DFT results

Hf2InN (P63/mmc, #194) by DFT-HSE06 (remark: doubtful: it includes the strain energy of another functional's geometry) -> enthalpy of formation -1.08 eV per atom